{"compound": "the 180° domain wall on (100) in polar orthorhombic (Pca21) HfO2", "system": "with the tetragonal pattern kept and the polar layers in register", "method": "HSE06 on r2SCAN+rVV10 geometries", "remark": "not checked against measurements", "DW energy [mJ/m²]": 218, "wall-migration energy barrier for a single step of the entire wall, with O moving across the cation plane [mJ/m²]": 966.2}
{"compound": "single Cu impurity in porous organosilicate glass (SiCOH) with methyl groups numbering two-thirds of the Si atoms", "system": "q = +2 e, Fermi level in mid-gap, arithmetic mean over the global-minimum sites of the cells", "method": "PBEsol on r2SCAN geometries", "remark": "not checked against measurements; the glass is a bond-switching model", "solution energy with bulk copper as the reference state [eV]": 5.75, "dissolution energy with respect to a free Cu atom [eV]": 1.68}
{"compound": "bare Mo(110)", "system": "GaCl3 adsorbed on a full inhibitor layer of aniline (bound by aniline → C6H6N* + ½ H2; 2.6 per nm²), 1.54 nm² cell", "method": "rev-vdW-DF2//r2SCAN+rVV10", "remark": "not checked against measurements", "adsorption energy for molecular (undissociated) adsorption, negative if favourable [eV]": -1.34}
{"compound": "diamond (carbon)", "system": "nearest-neighbor B_C–Mg_C pair, most favourable atomic arrangement for each defect charge", "method": "r2SCAN meta-GGA", "defect relaxation volume in charge state +1 at E_F = E_VBM [Å3]": 10.9, "Ω_rel for q = +1 with E_F at the conduction-band minimum [Å3]": 11.7, "sensitivity of the defect formation energy to biaxial tensile strain in the (001) plane, charge state +1, electron chemical potential at the VBM [meV/%]": -548, "strain derivative of the defect formation energy under uniaxial tension along [110], charge state +1, Fermi level at the VBM [meV/%]": -270}